Calculated properties

D03 WTa₃ (Fm3̄m), face: (1 1 0)
functional: DFT (r2SCAN)
surface energy of the lowest termination of (110): 2.62 J/m²
work function of the lowest termination of (110): 4.88 eV

Y₃Sb₂Te (I4/mmm), face: (1 1 0)
functional: DFT (r2SCAN)
surface energy of the lowest termination of (110): 0.54 J/m²
work function of the lowest termination of (110): 3.29 eV

Al₂MgY₃ (P3̄m1), face: (1 1 0)
functional: DFT (r2SCAN)
surface energy of the lowest termination of (110): 1.15 J/m²

YCu4Al2 (I4/mmm), face: (1 1 0)
functional: DFT (r2SCAN)
surface energy of the lowest termination of (110): 1.40 J/m²
work function of the lowest termination of (110): 4.37 eV

SrCu2Ga (R-3m), face: (1 1 0)
functional: r2SCAN+rVV10
surface energy of the lowest termination of (110): 0.87 J/m²

Zn₂PtSc₃ (P3̄m1), face: (1 1 0)
functional: DFT (r2SCAN)
surface energy of the lowest termination of (110): 1.32 J/m²
work function of the lowest termination of (110): 3.73 eV

cubic Laves phase Al₂La, face: (1 1 0)
functional: DFT (r2SCAN)
surface energy of the lowest termination of (110): 1.15 J/m²